Simulation summary

γ-calcium orthosilicate (space group Pnma, No. 62) by sX-LDA => theoretical direct band gap 5.608 eV
Sc2RuNi (space group P4/mmm, No. 123) by GGA-PBEsol => heat of formation -0.6 eV per atom
Zn4Hg3Se3Te4 (space group R3m), +1% biaxial strain in the (0001) plane by SG4 => theoretical band gap 0.0 eV
V4Co5Sb5 (space group I-4, No. 82) by HSE => theoretical band gap 1.3 eV
SiSn (space group P6_3/mmc, No. 194) by MACE-MPA-0 (machine-learned potential) => cell volume per atom 23 Å3/atom
Mg2ZrCrN4 (space group P2/m, No. 10) by HSE => maximum spin magnetic moment on a single atom 2.650 Bohr magnetons
Zr6AuBi2 (space group P-62m, No. 189) by GGA-PBEsol => average DOS within approximately ±0.2 eV of the Fermi level 0.669 states/eV per atom, polycrystalline shear modulus in the Voigt-Reuss-Hill approximation 54.98 GPa, Hill-averaged Young's modulus 142.7 GPa, second-order elastic constant C11 194.2 GPa, second-order elastic constant C12 90.26 GPa, second-order elastic constant C13 85.38 GPa
AgCrTeF2 (space group P4/mmm, No. 123), parallel spin configuration by r²SCAN => average DOS within approximately ±0.4 eV of the Fermi level 0.208 states/eV per atom, spin polarization near E_F 57.51 %, maximum spin magnetic moment on a single atom 3.352 Bohr magnetons
TlNiRhCl6 (space group P-31m, No. 162) by M05-2X => maximum spin magnetic moment on a single atom 1.733 Bohr magnetons
Nb3Co2RuSi3 (space group P3m1, No. 156) by MS1 => average DOS within approximately ±0.2 eV of the Fermi level 0.661 states/eV per atom
AuCuIn2 (space group P-6m2, No. 187) by GGA-PBEsol => heat of formation 0.0 eV per atom
AuCuBi2O2S2 (space group P-4m2, No. 115) by rev-vdW-DF2 (remark: doubtful: the gap is so narrow that the bands may be inverted) => m_e* 0.26 m₀